| compound | space group | case | functional | remark | result |
|---|---|---|---|---|---|
| ZnTe | F-43m | Hg on Zn's site at the coherent twin boundary on (111), a rotation twin, charge 0 | PBEsol on r2SCAN geometries | not checked against measurements | segregation energy at the site closest to the fault plane (negative = bound) -0.014 eV |
| ZrN | #225 | Pt replacing Zr at the metal-centered coherent twin boundary (cations on the twin plane), (111), | RPBE on r2SCAN geometries | not checked against measurements; the reference site may not be converged; a lower structure may be missing | segregation energy at the site closest to the fault plane (negative = bound) -0.032 eV |
| one aluminum atom incorporated in delta-phase Ni2Si at the silicon lattice site 0.6 Å below the (100) surface terminated by nickel | - | lattice constants ordered b < a < c | RPBE on rescaled rev-vdW-DF2 geometries | the same calculation in rev-vdW-DF2 missed its lab check on pure metals | ΔE_seg (this site minus the equivalent site at 3.5 Å depth) 0.22 eV |
| Nb | #229 | Y solute atom at an Nb lattice site, coherent TB on (112),, translated along the interface relative to the ideal geometry | DFT (r2SCAN) | not checked against measurements; the reference site may not be converged | segregation energy at the site closest to the fault plane (negative = bound) -0.189 eV |
| Ru | #194 | Ru-site Nb at the energy barrier top for 1/3[1-100] shear on (0001) | RPBE on r2SCAN geometries | not checked against measurements | segregation energy at the site closest to the fault plane (negative = bound) -0.312 eV |
| RuAl | Pm-3m | Al vacancy at the antiphase boundary on (110), with a shift of 1/2[1-11], after sliding sideways from the ideal structure | RPBE on r2SCAN geometries | not checked against measurements; the reference site may not be converged | segregation energy at the site closest to the fault plane (negative = bound) -0.954 eV |
| SiC | #186 | substitutional S on the C site at the (4,2) single Shockley stacking fault on the (0001) plane, 6H stacking, Zhdanov indices ordered towards the Si face, total charge 0 e | PBEsol on r2SCAN geometries | not checked against measurements; the charge may not stay on the guest; a lower structure may be missing | segregation energy at the site closest to the fault plane (negative = bound) -0.056 eV; minimum segregation energy among sites near the fault, negative if attractive -0.391 eV |
| GaP | #216 | Y_Ga at the (111) intrinsic stacking fault, in the q = 0 charge state | PBEsol on rescaled r2SCAN geometries (VASP) | not checked against measurements | segregation energy at the site closest to the fault plane (negative = bound) -0.179 eV |
| Ta substituting for one Si atom in the top layer of the Co/Si-terminated CoSi(100) surface | - | - | r2SCAN+rVV10 on rescaled rev-vdW-DF2 geometries | the same calculation in rev-vdW-DF2 missed its lab check on pure metals; the slab may have a lower magnetic state | ΔE_seg (this site minus the equivalent site at 4.4 Å depth) -0.28 eV |
| InAs | F-43m | S on As's site at the coherent twin boundary on (111), a rotation twin, charge +1 | HSE06 on r2SCAN geometries | not checked against measurements | dopant segregation energy at the site closest to the fault plane, taken from the side of the polar fault with the lower dopant energy, negative values meaning segregation is favored -0.015 eV |
| AlN | #186 | O substituting for N at the I2 intrinsic stacking fault on (0001), in the q = +1 charge state | HSE06 on r2SCAN geometries | not checked against measurements | dopant segregation energy at the site closest to the fault plane, taken from the side of the polar fault with the lower dopant energy, negative values meaning segregation is favored 0.223 eV; dopant segregation energy at the most favorable site near the fault, taken from the side of the polar fault with the lower dopant energy, negative values meaning segregation is favored 0.019 eV |
| Zr | #194 | Mo substituting for Zr at the I2 intrinsic stacking fault on (0001) | RPBE on r2SCAN geometries | not checked against measurements; a lower structure may be missing | segregation energy at the site closest to the fault plane (negative = bound) -0.100 eV; minimum segregation energy among sites near the fault, negative if attractive -0.174 eV |
| W | #229 | boron interstitial at a coherent twin boundary (CTB) lying on (112) | RPBE on r2SCAN geometries | not checked against measurements; may not be converged with the cell's size | segregation energy at the lowest-energy site in the fault (negative = bound) -1.532 eV |
| BN | #216 | Ga_B at the (111) intrinsic stacking fault, in the q = 0 charge state | PBEsol on r2SCAN geometries | not checked against measurements | segregation energy at the site closest to the fault plane (negative = bound) -0.291 eV |
| GaN | #216 | N vacancy at the intrinsic stacking fault on (111), in the q = +1 charge state | DFT (r2SCAN) | not checked against measurements | dopant segregation energy at the site closest to the fault plane, taken from the side of the polar fault with the lower dopant energy, negative values meaning segregation is favored 0.138 eV; dopant segregation energy at the most favorable site near the fault, taken from the side of the polar fault with the lower dopant energy, negative values meaning segregation is favored 0.008 eV |
| InN | #186 | Bi substituting for N at the I2 intrinsic stacking fault on (0001), in the q = 0 charge state | DFT (r2SCAN) | not checked against measurements | segregation energy at the site closest to the fault plane (negative = bound) -0.212 eV; Δγ per 1% of sites (dilute random solution estimate) -1.8 mJ/m² |
| Al3Sc | #221 | Ti solute atom at an Sc lattice site, coherent TB on (111), | RPBE on r2SCAN geometries | not checked against measurements; the reference site may not be converged | segregation energy at the site closest to the fault plane (negative = bound) 0.037 eV; minimum segregation energy among sites near the fault, negative if attractive 0.030 eV |
| I in place of one Al atom 2.9 Å below the Al-terminated NiAl(100) surface | - | - | rev-vdW-DF2 | this method missed its lab check on pure metals | ΔE_seg (this site minus the equivalent site at 5.7 Å depth) -0.30 eV |
| Al | #225 | Se solute atom at an Al lattice site, coherent TB on (111), | RPBE on rescaled r2SCAN geometries (VASP) | not checked against measurements; the reference site may not be converged; a lower structure may be missing | segregation energy at the site closest to the fault plane (negative = bound) -0.079 eV |
| substitutional P at the Ta site 3.3 Å below the Si-terminated TaSi2(10-12) surface | - | relaxed P position: off-site | r2SCAN+rVV10 on rescaled rev-vdW-DF2 geometries | the same calculation in rev-vdW-DF2 missed its lab check on pure metals; metastable, as a structure with a displaced host atom lies lower; reference state: metastable, as a structure with a displaced host atom lies lower | ΔE_seg (this site minus the equivalent site at 4.2 Å depth) -0.58 eV |
| GaAs | #216 | Tl_Ga at the (111) intrinsic stacking fault, in the q = 0 charge state | PBEsol on rescaled r2SCAN geometries (VASP) | not checked against measurements | segregation energy at the site closest to the fault plane (negative = bound) -0.029 eV |
| Ge | #227 | Te_Ge at the (111) intrinsic stacking fault, in the q = 0 charge state | r2SCAN (VASP) | not checked against measurements; the reference site may not be converged; the charge may not stay on the guest; a lower structure may be missing | segregation energy at the site closest to the fault plane (negative = bound) -0.376 eV; Δγ per 1% of sites (dilute random solution estimate) -14.7 mJ/m² |
| Ir | #225 | Pd_Ir at the (111) intrinsic stacking fault | RPBE on r2SCAN geometries | not checked against measurements | segregation energy at the site closest to the fault plane (negative = bound) -0.120 eV |
| InP | #216 | Ti_In at the (111) intrinsic stacking fault, in the q = +1 charge state | PBEsol on rescaled r2SCAN geometries (VASP) | not checked against measurements; uncertain by about 0.005 eV from the potential step across the fault | dopant segregation energy at the site closest to the fault plane, taken from the side of the polar fault with the lower dopant energy, negative values meaning segregation is favored -0.036 eV |
| ZnO | #186 | Ga substituting for Zn at the I2 intrinsic stacking fault on (0001), in the q = +1 charge state | PBEsol on r2SCAN geometries | not checked against measurements | dopant segregation energy at the site closest to the fault plane, taken from the side of the polar fault with the lower dopant energy, negative values meaning segregation is favored 0.119 eV; dopant segregation energy at the most favorable site near the fault, taken from the side of the polar fault with the lower dopant energy, negative values meaning segregation is favored 0.008 eV |
| Si | #194 | interstitial He at the I3 (T2) stacking fault on (0001), in the q = 0 charge state | r2SCAN (VASP) | not checked against measurements | segregation energy E_seg for the most favourable site at or adjacent to the fault (negative for binding) -0.003 eV |
| Cu | #225 | Cu-site Ge at the energy barrier top for 1/2[1-10] shear on (110) | DFT (r2SCAN) | not checked against measurements | segregation energy at the site closest to the fault plane (negative = bound) -0.223 eV |
| RhAl | Pm-3m | Al on Rh's site at the antiphase boundary on (110), with a shift of 1/2[1-11], after sliding sideways from the ideal structure | PBEsol on r2SCAN geometries | not checked against measurements | segregation energy at the site closest to the fault plane (negative = bound) -1.350 eV |
| CdTe | #216 | I_Te at the (111) intrinsic stacking fault, in the q = +1 charge state | HSE06 on r2SCAN geometries | not checked against measurements | dopant segregation energy at the site closest to the fault plane, taken from the side of the polar fault with the lower dopant energy, negative values meaning segregation is favored -0.002 eV; dopant segregation energy at the most favorable site near the fault, taken from the side of the polar fault with the lower dopant energy, negative values meaning segregation is favored -0.006 eV |
| Mo | #229 | Mo-site Ir at the energy barrier top for 1/2[11-1] shear on (112) | DFT (r2SCAN) | not checked against measurements | segregation energy at the site closest to the fault plane (negative = bound) -0.920 eV |
| Au | Fm-3m | Ta on Au's site at the top of the slip by 1/6[11-2] on (111) | RPBE on r2SCAN geometries | not checked against measurements | segregation energy at the site closest to the fault plane (negative = bound) 0.114 eV; minimum segregation energy among sites near the fault, negative if attractive 0.008 eV |
| MoSi2 | #139 | substitutional Ga on the Mo site at a stacking fault on the (110) plane, displacement vector 1/4[1-11] | RPBE on r2SCAN geometries | not checked against measurements | segregation energy at the site closest to the fault plane (negative = bound) 0.119 eV; minimum segregation energy among sites near the fault, negative if attractive -0.180 eV |